First-principles data

LiC5N2H3O4(H2O) (2L)
functional: r2SCAN+rVV10
remark: this method failed a lab check: normal stiffness
normal stiffness: 81.4 GPa/nm